Computed values

Cs2 O3 Sn2 in R3m, #160, wavelength: 1550 by at 1550 nm, r2SCAN carried to HSE06's gap by Miller's rule => largest phase-matched effective d at 1550 nm 4.25 pm/V, phase-matched d²/n³ at 1550 nm 2.46 pm²/V², powder's d at 1550 nm 6.02 pm/V, largest d for like polarisations at 1550 nm 7.76 pm/V
Cu2 Li1 P2 Sm1 in P-3m1, #164 by r2SCAN meta-GGA => formation energy -0.91 eV/atom